Computed values

When CrMn [Pm-3m] is calculated with r2SCAN, the 11 component of the elastic stiffness tensor in Voigt notation is 127 GPa, the 12 component of the elastic stiffness tensor in Voigt notation is 62.5 GPa and the 44 component of the elastic stiffness tensor in Voigt notation is 92.5 GPa.

We ran r2SCAN on GeS2Sr [Pm] and found that its 46 component of the elastic stiffness tensor in Voigt notation is -1.4 GPa.

We ran r2SCAN on magnesium chromate [Cmcm] and found that its 11 component of the elastic stiffness tensor in Voigt notation is 212 GPa, its 12 component of the elastic stiffness tensor in Voigt notation is 50.9 GPa, its 13 component of the elastic stiffness tensor in Voigt notation is 51.1 GPa, its 22 component of the elastic stiffness tensor in Voigt notation is 118 GPa, its 23 component of the elastic stiffness tensor in Voigt notation is 27.6 GPa and its 33 component of the elastic stiffness tensor in Voigt notation is 102 GPa.

We ran r2SCAN on HfGeSi [Cmcm] and found that its 44 component of the elastic stiffness tensor in Voigt notation is 96.3 GPa, its 55 component of the elastic stiffness tensor in Voigt notation is 110 GPa and its 66 component of the elastic stiffness tensor in Voigt notation is 89.0 GPa.

When scandium tantalate [Pnc2] is calculated with r2SCAN, the 11 component of the elastic stiffness tensor in Voigt notation is 307 GPa, the 12 component of the elastic stiffness tensor in Voigt notation is 156 GPa, the 13 component of the elastic stiffness tensor in Voigt notation is 97.9 GPa, the 22 component of the elastic stiffness tensor in Voigt notation is 286 GPa, the 23 component of the elastic stiffness tensor in Voigt notation is 158 GPa and the 33 component of the elastic stiffness tensor in Voigt notation is 269 GPa.

We ran r2SCAN on Pt5ZnGa2 intermetallic [Cmmm] and found that its 44 component of the elastic stiffness tensor in Voigt notation is 114 GPa, its 55 component of the elastic stiffness tensor in Voigt notation is 75.6 GPa and its 66 component of the elastic stiffness tensor in Voigt notation is 93.7 GPa.

We ran r2SCAN on scottyite (BaCu2O7Si2) and found that its 44 component of the elastic stiffness tensor in Voigt notation is 61.8 GPa, its 55 component of the elastic stiffness tensor in Voigt notation is 42.0 GPa and its 66 component of the elastic stiffness tensor in Voigt notation is 47.2 GPa.

When Ag2AlS4Sb [P1] is calculated with r2SCAN, the 44 component of the elastic stiffness tensor in Voigt notation is 23.7 GPa, the 55 component of the elastic stiffness tensor in Voigt notation is 15.3 GPa, the 66 component of the elastic stiffness tensor in Voigt notation is 18.9 GPa, the 14 component of the elastic stiffness tensor in Voigt notation is 7.6 GPa, the 15 component of the elastic stiffness tensor in Voigt notation is -5.0 GPa and the 16 component of the elastic stiffness tensor in Voigt notation is -4.2 GPa.

We ran r2SCAN+rVV10 on Ca3S2Te [P-3m1] and found that its 11 component of the elastic stiffness tensor in Voigt notation is 101 GPa, its 12 component of the elastic stiffness tensor in Voigt notation is 27.5 GPa, its 13 component of the elastic stiffness tensor in Voigt notation is 34.7 GPa, its 33 component of the elastic stiffness tensor in Voigt notation is 94.0 GPa, its 44 component of the elastic stiffness tensor in Voigt notation is 44.8 GPa and its 14 component of the elastic stiffness tensor in Voigt notation is 8.9 GPa.

We ran r2SCAN on SmBi2O4Br [P4/mmm] and found that its 11 component of the elastic stiffness tensor in Voigt notation is 169 GPa, its 12 component of the elastic stiffness tensor in Voigt notation is 86.5 GPa, its 13 component of the elastic stiffness tensor in Voigt notation is 31.8 GPa, its 33 component of the elastic stiffness tensor in Voigt notation is 81.4 GPa, its 44 component of the elastic stiffness tensor in Voigt notation is 24.2 GPa and its 66 component of the elastic stiffness tensor in Voigt notation is 81.7 GPa.

We ran r2SCAN on CoNi9Cu2 intermetallic [P4/mmm] and found that its 11 component of the elastic stiffness tensor in Voigt notation is 278 GPa, its 12 component of the elastic stiffness tensor in Voigt notation is 176 GPa, its 13 component of the elastic stiffness tensor in Voigt notation is 175 GPa, its 33 component of the elastic stiffness tensor in Voigt notation is 280 GPa, its 44 component of the elastic stiffness tensor in Voigt notation is 136 GPa and its 66 component of the elastic stiffness tensor in Voigt notation is 137 GPa.

When Ca2Ir2In3 intermetallic [C2/m] is calculated with r2SCAN, the 44 component of the elastic stiffness tensor in Voigt notation is 71.3 GPa, the 55 component of the elastic stiffness tensor in Voigt notation is 36.9 GPa, the 66 component of the elastic stiffness tensor in Voigt notation is 28.4 GPa, the 15 component of the elastic stiffness tensor in Voigt notation is 1.7 GPa, the 25 component of the elastic stiffness tensor in Voigt notation is 11.9 GPa and the 35 component of the elastic stiffness tensor in Voigt notation is 20.1 GPa.

We ran r2SCAN on BaO24P6Ti4 [R-3] and found that its 11 component of the elastic stiffness tensor in Voigt notation is 118 GPa, its 12 component of the elastic stiffness tensor in Voigt notation is 9.5 GPa, its 13 component of the elastic stiffness tensor in Voigt notation is 58.4 GPa, its 33 component of the elastic stiffness tensor in Voigt notation is 192 GPa, its 44 component of the elastic stiffness tensor in Voigt notation is 70.6 GPa and its 14 component of the elastic stiffness tensor in Voigt notation is -10.3 GPa.

When C9H15N5O3 [P-1] is calculated with r2SCAN+rVV10, the 11 component of the elastic stiffness tensor in Voigt notation is 19.3 GPa, the 12 component of the elastic stiffness tensor in Voigt notation is 13.7 GPa, the 13 component of the elastic stiffness tensor in Voigt notation is 10.8 GPa, the 22 component of the elastic stiffness tensor in Voigt notation is 47.1 GPa, the 23 component of the elastic stiffness tensor in Voigt notation is 11.5 GPa and the 33 component of the elastic stiffness tensor in Voigt notation is 36.9 GPa.

We ran r2SCAN on TiTaCr4 [F-43m] and found that its 11 component of the elastic stiffness tensor in Voigt notation is 341 GPa, its 12 component of the elastic stiffness tensor in Voigt notation is 184 GPa and its 44 component of the elastic stiffness tensor in Voigt notation is 99.9 GPa.

When cobalt platinum ruthenium oxide (CoPtRuO6) [P-31c] is calculated with r2SCAN+U, the 11 component of the elastic stiffness tensor in Voigt notation is 270 GPa, the 12 component of the elastic stiffness tensor in Voigt notation is 118 GPa, the 13 component of the elastic stiffness tensor in Voigt notation is 100 GPa, the 33 component of the elastic stiffness tensor in Voigt notation is 169 GPa, the 44 component of the elastic stiffness tensor in Voigt notation is 72.1 GPa and the 15 component of the elastic stiffness tensor in Voigt notation is -28.2 GPa.

When BaRuIrAs2 [I-4m2] is calculated with r2SCAN, the 11 component of the elastic stiffness tensor in Voigt notation is 194 GPa, the 12 component of the elastic stiffness tensor in Voigt notation is 70.3 GPa, the 13 component of the elastic stiffness tensor in Voigt notation is 55.4 GPa, the 33 component of the elastic stiffness tensor in Voigt notation is 109 GPa, the 44 component of the elastic stiffness tensor in Voigt notation is 28.8 GPa and the 66 component of the elastic stiffness tensor in Voigt notation is 90.8 GPa.

We ran r2SCAN on CaYGa2 intermetallic [Amm2] and found that its 11 component of the elastic stiffness tensor in Voigt notation is 106 GPa, its 12 component of the elastic stiffness tensor in Voigt notation is 40.1 GPa, its 13 component of the elastic stiffness tensor in Voigt notation is 30.7 GPa, its 22 component of the elastic stiffness tensor in Voigt notation is 92.9 GPa, its 23 component of the elastic stiffness tensor in Voigt notation is 28.1 GPa and its 33 component of the elastic stiffness tensor in Voigt notation is 104 GPa.

When zirconium titanium nickel arsenide (Zr2TiNi4As4) [Pm] is calculated with r2SCAN, the 44 component of the elastic stiffness tensor in Voigt notation is 85.5 GPa, the 55 component of the elastic stiffness tensor in Voigt notation is 65.1 GPa, the 66 component of the elastic stiffness tensor in Voigt notation is 76.8 GPa, the 15 component of the elastic stiffness tensor in Voigt notation is -8.0 GPa, the 25 component of the elastic stiffness tensor in Voigt notation is 0.7 GPa and the 35 component of the elastic stiffness tensor in Voigt notation is -8.8 GPa.

When C16H16CdN6O8 [P-1] is calculated with r2SCAN+rVV10, the 24 component of the elastic stiffness tensor in Voigt notation is 19.9 GPa, the 25 component of the elastic stiffness tensor in Voigt notation is -0.1 GPa, the 26 component of the elastic stiffness tensor in Voigt notation is 0.7 GPa, the 34 component of the elastic stiffness tensor in Voigt notation is 7.8 GPa, the 35 component of the elastic stiffness tensor in Voigt notation is -2.5 GPa and the 36 component of the elastic stiffness tensor in Voigt notation is 1.8 GPa.

We ran r2SCAN on neodymium ruthenium oxide (Nd3RuO7) [Amm2] and found that its 44 component of the elastic stiffness tensor in Voigt notation is 75.8 GPa, its 55 component of the elastic stiffness tensor in Voigt notation is 56.3 GPa and its 66 component of the elastic stiffness tensor in Voigt notation is 91.9 GPa.

When C12H12CuN2O6 [Cc] is calculated with r2SCAN+rVV10, the 46 component of the elastic stiffness tensor in Voigt notation is 13.7 GPa.

When GeNTi3 [Cmcm] is calculated with r2SCAN, the 11 component of the elastic stiffness tensor in Voigt notation is 278 GPa, the 12 component of the elastic stiffness tensor in Voigt notation is 139 GPa, the 13 component of the elastic stiffness tensor in Voigt notation is 127 GPa, the 22 component of the elastic stiffness tensor in Voigt notation is 237 GPa, the 23 component of the elastic stiffness tensor in Voigt notation is 115 GPa and the 33 component of the elastic stiffness tensor in Voigt notation is 360 GPa.

When Ta3NbMn4 intermetallic [Pmmm] is calculated with r2SCAN, the 44 component of the elastic stiffness tensor in Voigt notation is 183 GPa, the 55 component of the elastic stiffness tensor in Voigt notation is 94.0 GPa and the 66 component of the elastic stiffness tensor in Voigt notation is 94.3 GPa.